Within r2SCAN, tetragonal PrOs<sub>2</sub>Si<sub>2</sub> in I4/mmm is found to have a r2SCAN work of adhesion to Mg(0001) of 1.78 J/m^2 and an adhesion-to-cohesion ratio for contact with magnesium (0001) at the r²SCAN level of 1.453.